{"compound": "bcc gold", "method": "WC", "remark": "doubtful: it includes the strain energy of another functional's geometry", "ΔE vs. FCC [meV/atom]": 24.11}
{"compound": "Pd", "space_group": "R-3m", "method": "MEAM (force field)", "ΔE vs. FCC [meV/atom]": 13.44}